Zn2GeSiN4 (P21, No. 4) was studied in r²SCAN, where its C46 equals -1.1 GPa.

Within r²SCAN+rVV10, Y2BiAs (R-3m, No. 166) is found to have a C11 of 125 GPa, a C12 of 35.9 GPa, a C13 of 50.6 GPa, a C33 of 116 GPa, a C44 of 60.7 GPa and a C14 of 18.5 GPa.

ScZr2NiCu2Ga3 (Amm2) was studied in r²SCAN, where its C11 equals 142 GPa, its C12 equals 129 GPa, its C13 equals 123 GPa, its C22 equals 202 GPa, its C23 equals 65.0 GPa and its C33 equals 202 GPa.

Within r²SCAN, Zr3CoNiPtAl3 (P-6, No. 174) is found to have a C11 of 244 GPa, a C12 of 86.4 GPa, a C13 of 130 GPa, a C33 of 191 GPa and a C44 of 104 GPa.